Simulation summary

When the (101) surface of TiTa4Mo5 [P4/mmm] (9.4 Å film) is calculated with HSE03, the E_vac − EF is 3.81 eV.

We ran PBEsol on a Cl-for-S substitution (Cl_S) in BaCu3S3 [R-3] (1 in 12) (remark: doubtful: the average over energy may be far from the value at the Fermi level itself, and can even change the other way) and found that its density of states within about 0.4 eV of the Fermi energy is 0.492 states/eV per atom.

We ran LDA on the (110) surface of ordered Sr0.5Ca0.5O [P4/mmm] (12.4 Å film) (remark: doubtful: it includes the strain energy of another functional's geometry) and found that its surface energy per unit area is 0.83 J m⁻².

We ran rVV10+SOC on the (010) surface of Fe2Pt3Al [Cmmm] (5.8 Å film) (remark: doubtful: it includes the strain energy of another functional's geometry) and found that its surface energy per unit area is 1.90 J m⁻².

We ran HSE06 on neutral interstitial H (H_i) in MgIr2In [P4/mmm] (32-atom cell) and found that its density of states within about 0.4 eV of the Fermi energy is 0.209 states/eV per atom.

We ran LDA on the (010) surface of Y5TiN6 [C2/m] (15.1 Å film) (remark: doubtful: it includes the strain energy of another functional's geometry) and found that its surface energy per unit area is 2.21 J m⁻².

We ran r2SCAN on an Au-for-Bi substitution (Au_Bi) in Mg3Rh3Bi [R-3m] (1 in 4) and found that its density of states within about 0.4 eV of the Fermi energy is 0.253 states/eV per atom.

We ran r2SCAN on a neutral Zn vacancy defect (Vac_Zn) (site 2 of 2) in Mg3HgZn2Te6 [P3m1] (36-atom cell, from the pure elements) and found that its ΔEf is 2.92 eV.

We ran SCAN+rVV10 on the (100) surface of TiIrZn2 [P2_1/m] (9.9 Å film) and found that its E_vac − EF is 4.69 eV.

We ran HSE06 on La2YSbP [Pmc2_1] and found that its density of states within about 0.4 eV of the Fermi energy is 0.589 states/eV per atom.

When a N-for-O substitution (N_O) (site 2 of 3) in Pb3Hf2SnO9 [P3m1] (1 in 18) is calculated with LAK, the calculated largest eigenvalue gap in the neighborhood of the Fermi level is 1.385 eV and the calculated energy gap between occupied and unoccupied states is 0.518 eV.

We ran HSE06 on the (100) surface of ordered Rb0.5Li0.5Cl [P4/nmm] (11.8 Å film) and found that its electron affinity is 1.23 eV.

We ran PBEsol on a (11-20)-oriented film of TaNi2P2 (about 15 Å thick (on the ordered crystal's own axes), with Co for the outermost Ni) and found that its E_vac − EF is 4.80 eV.

We ran BEEF-vdW on an As-for-W substitution (As_W) in χ-WCo3 (1 in 6) (remark: doubtful: it includes the strain energy of another functional's geometry) and found that its ΔE_sub is 0.76 eV.

When the (110) surface of GaAlSb2 [I-42d] (8.7 Å film) is calculated with HISS+SOC, the valence band maximum below the vacuum level is 5.22 eV.

We ran RPA@PBEsol on Fe3Ni4Pd [Cmmm] (remark: doubtful: it includes the strain energy of another functional's geometry) and found that its enthalpy of formation is -0.08 eV per atom.